First-principles data

When ordered Sn0.5Ge0.5Se2 (C2, #5) (-3% [100] uniaxial strain, lateral dimensions fixed) is calculated with r2SCAN, the E_strained − E_unstrained is 2.185 meV atom⁻¹ and the σ_uniaxial (tensile > 0) is -0.820 GPa.
We ran LDA on SnSi7 (R3) (+3% biaxial strain in the (0001) plane) and found that its E_strained − E_unstrained is 16.04 meV atom⁻¹ and its average in-plane normal stress (+ tensile, − compressive) is 4.412 GPa.
When ordered Ge0.25Sn0.625Si0.125 (Cmm2, #35) ((001) plane strained biaxially by -1.5%) is calculated with SevenNet-0 (machine-learned potential), the E_strained − E_unstrained is 3.173 meV atom⁻¹ and the average in-plane normal stress (+ tensile, − compressive) is -1.048 GPa.
We ran PET-OMat-S (machine-learned potential) on ordered Si0.5Ge0.25Sn0.25 (P3m1, #156) ((10-10) plane strained biaxially by -2%) and found that its E_strained − E_unstrained is 8.468 meV atom⁻¹ and its average in-plane normal stress (+ tensile, − compressive) is -2.752 GPa.
When SrClBr (R-3m, #166) ((11-20) plane strained biaxially by -1%) is calculated with PBEsol, the E_strained − E_unstrained is 0.890 meV atom⁻¹ and the average in-plane normal stress (+ tensile, − compressive) is -0.485 GPa.
When tetragonal rutile tin(IV) oxide (uniaxial strain ε = -0.8% along [110]) is calculated with PBEsol, the E_strained − E_unstrained is 0.816 meV atom⁻¹ and the σ_uniaxial (tensile > 0) is -2.694 GPa.
We ran PET-MAD-S 1.6 (machine-learned potential) on GaAl2P3 (Imm2, #44) (under biaxial strain of +3% in the (001) plane, other dimensions fixed) and found that its E_strained − E_unstrained is 19.48 meV atom⁻¹ and its average in-plane normal stress (+ tensile, − compressive) is 4.795 GPa.
When Sn2TiS2Se4 (P-3m1, #164) ((0001) plane strained biaxially by -1.5%) is calculated with r2SCAN+D3(BJ), the E_strained − E_unstrained is 5.178 meV atom⁻¹ and the average in-plane normal stress (+ tensile, − compressive) is -2.373 GPa.
We ran PBEsol+D3 on cubic cadmium difluoride (uniaxial strain ε = -0.75% along [111]) and found that its E_strained − E_unstrained is 0.183 meV atom⁻¹ and its σ_uniaxial (tensile > 0) is -0.641 GPa.
When YSc2InN4 (P4/mmm, #123) ((001) plane strained biaxially by +1%) is calculated with SOGGA, the E_strained − E_unstrained is 2.825 meV atom⁻¹ and the average in-plane normal stress (+ tensile, − compressive) is 3.770 GPa.
We ran PBEsol on wurtzite beryllium monosulfide ((11-20) plane strained biaxially by +1.5%) and found that its E_strained − E_unstrained is 3.972 meV atom⁻¹ and its average in-plane normal stress (+ tensile, − compressive) is 3.199 GPa.
We ran r2SCAN on tricalcium tungstate (C2/m, #12) (uniaxial strain ε = +3% along [100]) and found that its E_strained − E_unstrained is 6.974 meV atom⁻¹ and its σ_uniaxial (tensile > 0) is 5.627 GPa.
We ran PBEsol on beta-dimagnesium silicide (-3.6% [001] uniaxial strain, lateral dimensions fixed) and found that its E_strained − E_unstrained is 10.74 meV atom⁻¹ and its σ_uniaxial (tensile > 0) is -4.609 GPa.
We ran PBEsol on rhombohedral potassium metaniobate (R3m, #160) (under biaxial strain of +2% in the (0001) plane, other dimensions fixed) and found that its E_strained − E_unstrained is 9.657 meV atom⁻¹ and its average in-plane normal stress (+ tensile, − compressive) is 5.611 GPa.
When CdHg2ZnTe4 (P-4m2, #115) (under biaxial strain of +2% in the (110) plane, other dimensions fixed) is calculated with GAM, the E_strained − E_unstrained is 4.447 meV atom⁻¹ and the average in-plane normal stress (+ tensile, − compressive) is 1.132 GPa.
When AlGaN2 (R3m) (-1.6% biaxial strain in the (0001) plane) is calculated with r2SCAN, the E_strained − E_unstrained is 8.861 meV atom⁻¹ and the average in-plane normal stress (+ tensile, − compressive) is -8.351 GPa.
We ran rev-vdW-DF2 on CdI2-type hafnium(IV) selenide (-2.4% [11-20] uniaxial strain, lateral dimensions fixed) and found that its E_strained − E_unstrained is 6.395 meV atom⁻¹ and its σ_uniaxial (tensile > 0) is -3.088 GPa.
We ran GFN1-xTB (tight binding) on In5AlP4As2 (P3m1, #156) ((0001) plane strained biaxially by +1.6%) and found that its E_strained − E_unstrained is 4.698 meV atom⁻¹ and its average in-plane normal stress (+ tensile, − compressive) is 1.788 GPa.
We ran PET-OMat-S (machine-learned potential) on Sr3Al2As4 (C2/c, #15) ((100) plane strained biaxially by -0.75%) and found that its E_strained − E_unstrained is 0.912 meV atom⁻¹ and its average in-plane normal stress (+ tensile, − compressive) is -0.706 GPa.
When stannite Cu2CdSiTe4 (I-42m) (+3% biaxial strain in the (110) plane) is calculated with LDA, the E_strained − E_unstrained is 15.74 meV atom⁻¹ and the average in-plane normal stress (+ tensile, − compressive) is 3.023 GPa.
When Cs3PS3 (R3m, #160) (uniaxial strain ε = +0.75% along [1-100]) is calculated with BLYP (remark: doubtful: it relaxed to a cell whose proportions differ from the given one's by over 8%), the E_strained − E_unstrained is 0.006 meV atom⁻¹ and the σ_uniaxial (tensile > 0) is 0.034 GPa.
When MgHgS2 (P3m1) (+1.5% uniaxial strain along [1-100]) is calculated with PET-OMAD-S (machine-learned potential), the E_strained − E_unstrained is 0.746 meV atom⁻¹ and the σ_uniaxial (tensile > 0) is 0.670 GPa.
We ran MACE-MPA-0 (machine-learned potential) on In4Al3As2Sb5 (R3m, #160) (+3% [0001] uniaxial strain, lateral dimensions fixed) and found that its E_strained − E_unstrained is 7.203 meV atom⁻¹ and its σ_uniaxial (tensile > 0) is 2.366 GPa.
We ran MACE-MPA-0 (machine-learned potential) on WSi3C4 (Amm2, #38) ((001) plane strained biaxially by -1.5%) and found that its E_strained − E_unstrained is 4.601 meV atom⁻¹ and its average in-plane normal stress (+ tensile, − compressive) is -4.410 GPa.
We ran r2SCAN on tricopper nitride (Pm-3m, #221) (under biaxial strain of +2.25% in the (001) plane, other dimensions fixed) and found that its E_strained − E_unstrained is 12.95 meV atom⁻¹ and its average in-plane normal stress (+ tensile, − compressive) is 6.368 GPa.
When ordered Ge0.5Si0.5C (R3m, #160) (+1% [0001] uniaxial strain, lateral dimensions fixed) is calculated with r2SCAN, the E_strained − E_unstrained is 1.642 meV atom⁻¹ and the σ_uniaxial (tensile > 0) is 4.616 GPa.
We ran r2SCAN on tetragonal barium lead oxide (I4/mcm, #140) (under biaxial strain of +2% in the (100) plane, other dimensions fixed) and found that its E_strained − E_unstrained is 10.26 meV atom⁻¹ and its average in-plane normal stress (+ tensile, − compressive) is 4.932 GPa.
When T′-phase lanthanum copper oxide (under biaxial strain of -2.25% in the (100) plane, other dimensions fixed) is calculated with CHGNet 0.3.0 (machine-learned potential), the E_strained − E_unstrained is 11.54 meV atom⁻¹ and the average in-plane normal stress (+ tensile, − compressive) is -6.131 GPa.
We ran MACE-MPA-0 (machine-learned potential) on ordered In0.5Ga0.5Te (I4/mcm, #140) (uniaxial strain ε = -1% along [100]) and found that its E_strained − E_unstrained is 0.235 meV atom⁻¹ and its σ_uniaxial (tensile > 0) is -0.241 GPa.
We ran PET-OMAD-S (machine-learned potential) on Zn2Y2Cu2As3P (Cm) (+2% biaxial strain in the (001) plane, other dimensions held) and found that its E_strained − E_unstrained is 8.351 meV atom⁻¹ and its average in-plane normal stress (+ tensile, − compressive) is 3.497 GPa.
We ran LDA on Al2BPAs2 (P3m1, #156) ((0001) plane strained biaxially by -0.5%) and found that its E_strained − E_unstrained is 0.525 meV atom⁻¹ and its average in-plane normal stress (+ tensile, − compressive) is -0.887 GPa.
We ran LDA on CdZnSeTe (R3m, #160) ((10-10) plane strained biaxially by +1.6%) and found that its E_strained − E_unstrained is 3.561 meV atom⁻¹ and its average in-plane normal stress (+ tensile, − compressive) is 1.293 GPa.